DFT results

## bixbyite indium oxide, Zn substituting for In next to Hf substituting for In, defect charge 0, 6-fold In site (In–O 2.13–2.23 Å) and 6-fold In site (In–O 2.18 Å)
DFT-r2SCAN results
remark: such values missed their lab check, which had only other elements
initial-state shift in In 3d core-electron binding energy (ΔCEBE) from its perfect-crystal value, for a single atom 2.9 Å from the defect center: -0.02 eV
initial-state chemical shift of the In 3d binding energy with respect to the defect-free host, averaged over 2 atoms located 4.3 Å from the center of the defect: -0.14 eV
initial-state shift in In 3d core-electron binding energy (ΔCEBE) from its perfect-crystal value, for a single atom 4.9 Å from the defect center: -0.17 eV

## zinc-blende indium phosphide [F4̄3m], In-on-P antisite, defect charge of +4
DFT-r2SCAN results
remark: such values missed their lab check, which had only other elements; one k-point can split like atoms by about 0.3 eV
initial-state shift in In 3d core-electron binding energy (ΔCEBE) from its perfect-crystal value, for a single atom 0.9 Å from the defect center: 2.05 eV
initial-state chemical shift of the In 3d binding energy with respect to the defect-free host, averaged over 3 atoms located 2.9 Å from the center of the defect: 1.47 eV
initial-state chemical shift of the P 2p binding energy with respect to the defect-free host, averaged over 3 atoms located 3.5 Å from the center of the defect: 1.29 eV
initial-state shift in In 3d core-electron binding energy (ΔCEBE) from its perfect-crystal value, for a single atom 4.0 Å from the defect center: 1.43 eV
initial-state chemical shift of the In 3d binding energy with respect to the defect-free host, averaged over 3 atoms located 4.3 Å from the center of the defect: 1.02 eV
initial-state chemical shift of the P 2p binding energy with respect to the defect-free host, averaged over 2 atoms located 4.4 Å from the center of the defect: 1.04 eV